According to a thermal average over PBEsol's bands (fitted to HSE06's, with spin-orbit coupling), 1T-platinum(IV) sulfide (carriers: holes) has a HSE06 hole conductivity mass m*_cond of 0.884 mₑ.
According to a thermal average over PBEsol's bands (fitted to HSE06's), r-boron nitride (carriers: holes) has a HSE06 hole conductivity mass m*_cond of 0.904 mₑ.
According to a thermal average over PBEsol's bands (fitted to HSE06's, with spin-orbit coupling), orthorhombic CdBe₃Se₄ (Pmn2₁, No. 31) (carriers: holes) has a HSE06 hole conductivity mass m*_cond of 0.582 mₑ.
According to a thermal average over PBEsol's bands (fitted to HSE06's, with spin-orbit coupling), hexagonal GaAlP₂ (P6₃mc, No. 186) (carriers: holes) has a HSE06 hole conductivity mass m*_cond of 0.875 mₑ.